DFT results

Re3Ni (No. 59) | r2SCAN+rVV10 | energy of formation -0.10 eV per atom
Y3Ni7Ge4 (No. 71) | r2SCAN meta-GGA | net moment 0.00 μB per atom
TeSe5 (C2), (110) surface | r2SCAN+rVV10 | surface energy 0.21 J/m²
Ca2Mn3O8 (No. 166) | r2SCAN meta-GGA (remark: the magnetic order is undecided) | net moment 0.69 μB per atom
Ag2ZnGeTe2Se2 (No. 1) | r2SCAN+rVV10 | volume 27.1 Å³ per atom
Mg2InPN4 (No. 7), neutral N vacancy defect (Vac_N) | r2SCAN meta-GGA | change of the net moment by a vacancy 1 μB
NdZnAsO (R-3m) | the study of doping limits (r2SCAN, against HSE06's band edges) | p-type doping limit above the valence-band top -0.97 eV | n-type doping limit below the conduction-band bottom 0.59 eV | lower doping limit -0.97 eV
CNAS (Ca3Al3NbSi2O14) | r2SCAN meta-GGA | energy of formation -3.27 eV per atom